formula	case	functional	remark	result
Cl-doped amorphous Ga-Zn-O (one Cl_O, Ga:Zn = 1:1)	O site, d(O–Ga) = 1.83, 1.84 Å and d(O–Zn) = 1.98 Å in the pristine structure, E_F = E_CBM, chemical potentials from ½Cl2 and ½O2	HSE06 (relaxed in HSE06)	a learned potential made the glass; not checked against measurements; one site in one model	E_f (q = +1) 3.03 eV
CH3C(C)C_ads on ruthenium (10-15)	-	RPBE//rev-vdW-DF2	the same calculation in rev-vdW-DF2 missed its lab check	formation energy relative to CH4(g) and H2(g) 4.79 eV
substitutional chlorine impurity (Cl_O) in amorphous In-Ga-Zn-O of composition In:Ga:Zn = 10:1:1	O site originally coordinated by Ga (1.86 Å) and three In (2.18, 2.24, 2.28 Å), E_F at the CBM, referenced to ½Cl2 and ½O2	HSE06 (relaxed in HSE06)	a learned potential made the glass; not checked against measurements; one site in one model; the ion has left its site, so it's more like an interstitial near a neutral vacancy; includes a lasting rearrangement of the glass; the glass itself moved as HSE06 relaxed it	E_f (q = -1) 2.76 eV
CCHCHCHCCHCHC adsorbed on Rh(111) with an O precoverage of 6.0 nm⁻²	slab cell with a surface area of 1.01 nm²	rev-vdW-DF2	this method missed its lab check on clean surfaces; the layer rearranges into a higher form than its reference, and a lower one may exist	formation energy relative to CH4(g) and H2(g) 9.31 eV; adsorption energy relative to that on the clean surface (positive = destabilized) 1.90 eV
CH2OH_ads on iridium (211)	-	rev-vdW-DF2	this method missed its lab check; some starts fell apart, so it may be short-lived	ΔE_form with CH4, H2O and H2 gases as the energy reference 0.23 eV
a Si vacancy near the interface of SiO2 on Si(110)	1.0 Å into the Si from interface 1, at a site bonded to 1 O + 3 Si, Fermi level at the VBM of Si, against Si	DFT (r2SCAN)	one site in one model; includes a wider rearrangement of the stack; not checked against measurements	E_f (q = +1) 2.08 eV; E_f (q = 0) 2.06 eV; E_f (q = -1) 2.85 eV; E_f (q = -2) 4.03 eV
molecular O2 at an interstitial site in a-In-Ga-O (In:Ga atomic ratio 2:1)	site: beside a void, species at charge 0: triplet O2, metal bonds: none for one O and In at 2.62 Å for the other, Fermi level: CBM, reference: O2 gas	DD-PBE0	a learned potential made the glass; not checked against measurements, and a related check on crystals missed; without dispersion; one site in one model	E_f (q = 0) 2.03 eV; E_f (q = -1) 0.97 eV; E_f (q = -2) -0.21 eV
SiHF2 adsorbed on Si-terminated MnP-type RhSi(011) (axes b < a < c)	-	optB88-vdW//rev-vdW-DF2	the same calculation in rev-vdW-DF2 missed its lab check	ΔE_form with HF, SiH4 and H2 gases as the energy reference -3.69 eV